Simulation summary

Task: estimate the r2SCAN+rVV10 result for a ZnGa2Cl4(110) slab (P2_1/c).
Answer: surface energy per unit area 0.1 J/m2

Q: What does DFT-r2SCAN give for a MnFe3Si4(321) slab (Im-3m) (no spin)?
A: The surface energy per unit area is 2.5 J/m2.

Task: estimate the r2SCAN+rVV10 result for HgCd2F6 (P3_112).
Answer: bulk modulus B_0 115 GPa

Q: What does r2SCAN+rVV10 give for CsLiUSe3 (Cmcm)?
A: The crystal density is 5.69 g/cm^3, the decomposition energy (negative if stable) is -34 meV per atom and the cohesive energy (E_coh) is 4.35 eV/atom.

Task: estimate the r2SCAN+rVV10 result for the (112) surface of Ba2InSb2F (P212121).
Answer: surface energy per unit area 0.7 J/m2

Task: estimate the DFT-HSE06 result for KLiSc2Te4 (Cmcm).
Answer: calculated E_g 1.3 eV

Q: What does HSEsol give for CaSiAs2 (I-42d)?
A: The E_form is -0.7 eV/atom.

Q: What does r2SCAN+rVV10 give for CdIn2SnP4 (I-42m)?
A: The bulk modulus B_0 is 69 GPa.

Q: What does DFT-HSE06 give for Li2ZnGaAlS5 (P2_1)?
A: The calculated E_g is 4.1 eV.

Task: estimate the r2SCANh result for Cu2InGaO4 (P-3m1).
Answer: net spin moment 0.0 Bohr magnetons per atom

Task: estimate the the study of a defect (r2SCAN, against HSE06's band edges, with one trapped carrier's self-interaction removed) result for Sc at the Zr position (ScZr) in Zr2SnO6 (P4_2/mnm).
Answer: ΔH_f of the defect at E_F = E_VBM + E_g/2 in its most favorable growth limit 0.12 eV

Task: estimate the DFT-r2SCAN result for MgZnAl4O8 (R-3m).
Answer: average volume per atom 9 Å^3/atom